First-principles data

| Formula | Space group | System | Theory | Result | lab value |
|---|---|---|---|---|---|
| HfS3 | P21/m | Ni substituting for S (site 3 of 3), 8.33% Ni | hybrid DFT (HSE06) | theoretical widest band gap in the vicinity of the Fermi level 1.644 eV; theoretical highest occupied to lowest unoccupied eigenvalue gap 1.644 eV | undoped HfS3 (ZrSe3 type, P21/m): optical gap = 2.8 eV (optical absorption) |
| HfNbSnS6 | P312 | nanosheet, 1 layer thick | PBEsol+DMFT | largest long-lived d-shell local moment in the paramagnetic state 0.158 μ_B; largest equal-time local magnetic moment of any d shell 1.649 μ_B; QP mass enhancement 1.096 | - |
| PbTi2O5 | Pmmn | (1 0 0) facet, slab thickness = 3.7 Å | HSE12s | electron affinity (EA) 2.32 eV | - |
| FeCo5Pt4 | Amm2 | - | BEEF-vdW | average DOS within approximately ±0.4 eV of the Fermi level 1.093 states/eV per atom; spin polarisation in the vicinity of the Fermi level -58.39 %; max. atomic spin moment m_s 2.699 μ_B | - |